DFT results

Formula	Space group	System	Method	Remark	Result
bare monoclinic ZrO2(-111)	-	C atom (in C6H18N3Zr; bonded to 3 H and N; C-N 1.46 Å) of reacted Zr(NMe2)4 (split into C6H18N3Zr (on O and Zr) and C2H6N (on Zr)), coverage 0.75 per nm²	PBEsol ΔSCF on r2SCAN+rVV10 geometries	not checked against measurements; other products may be lower	C 1s core-level binding-energy shift relative to C bonded to 3 H and N in gaseous Zr(NMe2)4, averaged over 8 such atoms -0.92 eV
α-cristobalite SiO₂(101) at a surface chlorine coverage of 4.9 nm⁻²	-	C atom (in CH3AlCl; bonded to 3 H and Al) of reacted AlMe2Cl (split into CH3AlCl2 (with Cl from the slab, on Cl) and CH3 (on Si)), θ = 0.61 nm⁻²	HSE06 ΔSCF on r2SCAN+rVV10 geometries	not checked against measurements; other products may be lower	C 1s binding energy shift relative to C bonded to 3 H and Al in gas-phase AlMe2Cl -0.79 eV
4H-SiC	P6₃mc, hexagonal	substitutional technetium on the silicon site (TcSi), 4H polytype, charge -1, on the Si site with 4 C at 1.89 to 1.90 Å, atom: C with 3 Si at 1.83 Å and 1 Tc at 2.03 Å, 2.0 Å from the defect	r2SCAN ΔSCF	such values missed their lab check	C 1s XPS chemical shift vs. the equivalent site in the defect-free crystal -0.97 eV; C 1s XPS chemical shift vs. the mean of all carbon sites in the defect-free crystal -1.00 eV; initial-state contribution to the C 1s core-level shift relative to the same site in the perfect crystal -0.76 eV; final-state contribution to the C 1s core-level shift relative to the same site in the perfect crystal -0.21 eV
Si₀.₅Ge₀.₅(100) surface with OH bound to the Si atom and H to the Ge atom of each dimer, on alternating sides of the row	-	C atom (in C2H6Al; bonded to 3 H and Al; one of 2 alike) of reacted AlMe3 (split into C2H7AlO (with OH from the slab, with no bond to the surface) and CH3 (on Si)), θ = 0.82 nm⁻²	PBEsol ΔSCF on r2SCAN+rVV10 geometries	not checked against measurements; one random arrangement of the alloy; other products may be lower	C 1s binding energy shift relative to C bonded to 3 H and Al in gas-phase trimethylaluminum -1.32 eV
fluorinated monoclinic HfO2(-111), with 18.3 F per nm²	-	C atom (bonded to 3 H and N; C-N 1.46 Å; one of 2 alike) of intact adsorbed Hf(NEtMe)4, coverage 0.76 per nm²	PBEsol ΔSCF on r2SCAN+rVV10 geometries	not checked against measurements; the surface is metastable, as it has a lower form; a bond of the surface opens	C 1s binding-energy shift relative to gas-phase Hf(NEtMe)4 (C bonded to 3 H and N), averaged over 4 atoms of this kind 0.33 eV
fluorinated rutile TiO2(110), with 5.2 terminal F and 5.2 bridging F per nm²	-	C atom (bonded to 3 H and O) of intact adsorbed MeOH, coverage 0.87 per nm²	PBEsol ΔSCF on r2SCAN+rVV10 geometries	not checked against measurements; one of several forms of this termination; the surface is metastable, as it has a lower form	C 1s core-level shift (CLS) with respect to carbon bonded to 3 H and one O in the free methanol molecule 0.31 eV
Co(0001) (clean surface)	-	C atom (in CH2O; bonded to 2 H and O, and to Co of the surface) of the adsorbed product of the step OMe* → H2C=O* + H* (earlier: OMe is adsorbed alone), θ = 1.19 nm⁻²	RPBE ΔSCF on r2SCAN+rVV10 geometries	not checked against measurements; the product may have lower forms	core-level C 1s binding-energy shift (relative to C bonded to 3 H and O in gaseous MeOH, after adding the adsorbate-free surface's work function) -3.06 eV
OH-terminated β-Ga₂O₃(010) with 5.8 terminal and 5.8 bridging hydroxyls per nm²	-	C atom (in C11H25HfN3; bonded to H, 2 C and Hf; one of 5 alike) of reacted HfCp(NMe2)3 (turned into C11H25HfN3 (with H2 from the slab, on O)), θ = 0.73 nm⁻²	r2SCAN ΔSCF on r2SCAN+rVV10 geometries	not checked against measurements; other products may be lower	C 1s ΔBE relative to C bound to H, 2 C and Hf in gaseous CpHf[N(CH3)2]3 0.05 eV; initial-state part of the C 1s shift (relative to C bonded to H, 2 C and Hf in gaseous HfCp(NMe2)3) 0.85 eV; final-state part of the C 1s core-level shift relative to C bonded to H, 2 C and Hf in gas-phase HfCp(NMe2)3 -0.80 eV